Computed values

Within r2SCAN+rVV10, TcIn<sub>30</sub>MgSe<sub>40</sub>S<sub>8</sub> (P1) is found to have a V/N of 24.9 A^3/atom. Mg<sub>3</sub>GeN(210) (Pm-3m) was studied in r2SCAN, where its γ<sub>surf</sub> equals 1.00 J/m2. W<sub>4</sub>As<sub>3</sub>S<sub>8</sub> (P-3) was studied in vdW-DF-cx, where its ΔH<sub>f</sub> equals -0.70 eV per atom. Within r2SCAN+U, Mn<sub>8</sub>Sb<sub>16</sub>O<sub>33</sub> (P1) is found to have a ΔH<sub>f</sub> of -1.65 eV per atom. ThO(CO3) (P-62c) was studied in r2SCAN+rVV10, where its compression modulus equals 161 GPa. MnMg<sub>2</sub>N<sub>2</sub> (Ibca) was studied in r2SCAN+rVV10, where its V/N equals 11.9 A^3/atom. Mo<sub>2</sub>N(001) (I4<sub>1</sub>/amd) was studied in r2SCAN, where its WF equals 3.67 eV. In the lab, Mo2N (phase not stated) shows a work function of 5.33 eV. Within r2SCAN+rVV10, orthorhombic Th3ReC4 (No. 47) is found to have a shear modulus of 95 GPa and a Young's modulus E of 242 GPa. Within r2SCAN+rVV10, ordered MgIn<sub>0.75</sub>Al<sub>1.25</sub>S<sub>4</sub>(2-10) (P-1) (remark: may be polar) is found to have a γ<sub>surf</sub> of 0.79 J/m2. AlZrHf<sub>2</sub>N(130) (Cmcm) was studied in r2SCAN, where its γ<sub>surf</sub> equals 1.93 J/m2. Ba2AuO3 (Immm) was studied in r2SCAN+rVV10, where its V/N equals 18.2 A^3/atom. Within r2SCAN, AlZr<sub>6</sub>Ge (Fm-3m) is found to have an average energy of a set of vacancies of 1.61 eV. ordered ScHf<sub>0.5</sub>Ti<sub>0.5</sub>Ir<sub>2</sub>(104) (P4/mmm) was studied in RPBE, where its RPBE adsorption energy of CO equals -1.69 eV. Within r2SCAN, TlInP2 (R3m) is found to have a V/N of 26.6 A^3/atom. Within r2SCAN+rVV10, TlCsTe<sub>2</sub> (C2/c) is found to have a shear modulus of 4 GPa and a Young's modulus E of 12 GPa. Within r2SCAN+rVV10, W<sub>7</sub>Sb<sub>4</sub>S<sub>14</sub> (P-3) is found to have a ρ<sub>calc</sub> of 6.76 g/cm^3, an energy relative to the most stable decomposition products of 26 meV per atom and an atomization energy per atom of 5.25 eV per atom. Within r2SCAN+U, Ni8Nb15MoO48 (P1) is found to have a V/N of 11.2 A^3/atom. Ca<sub>4</sub>Si<sub>3</sub>B<sub>21</sub> (Cmmm) was studied in r2SCAN, where its ΔH<sub>f</sub> equals -0.42 eV per atom. Hf<sub>2</sub>CN (R-3m) was studied in r2SCAN, where its ρ<sub>calc</sub> equals 13.19 g/cm^3, its energy relative to the most stable decomposition products equals 9 meV per atom, its atomization energy per atom equals 7.84 eV per atom and its density of states at the Fermi energy equals 0.22 per eV per atom. Within r2SCAN+rVV10, Al<sub>12</sub>K<sub>3</sub>O<sub>4</sub>N<sub>10</sub> (I-42m) is found to have a V/N of 14.4 A^3/atom. Ga<sub>3</sub>Fe(112) (P4<sub>2</sub>/mnm) (NM calculation) was studied in r2SCAN, where its γ<sub>surf</sub> equals 1.57 J/m2. Zn<sub>3</sub>K<sub>2</sub>H<sub>8</sub> (P4bm) was studied in r2SCAN, where its ρ<sub>calc</sub> equals 2.66 g/cm^3, its energy relative to the most stable decomposition products equals 36 meV per atom and its atomization energy per atom equals 2.06 eV per atom. Within r2SCANh, SmLaO<sub>3</sub> (P-3m1) is found to have a V/N of 15.5 A^3/atom. Within r2SCAN, SnY<sub>6</sub>S<sub>4</sub> (Cmcm) is found to have a compression modulus of 84 GPa.